MACE-MPA-0 (machine-learned potential) run on Zn₃MgSi₄O₁₂ (space group C2) finished: formation energy per atom = -2.54 eV per atom
rev-vdW-DF2 run on WSeTe (space group P63mc) finished: formation energy per atom = -0.28 eV per atom
optB88-vdW run on Zn₅S₂Se₂Te (space group Imm2) (remark: doubtful: it includes the strain energy of another functional's geometry) finished: formation energy per atom = -0.71 eV per atom
PBEsol run on orthorhombic barium lead oxide finished: formation energy per atom = -1.82 eV per atom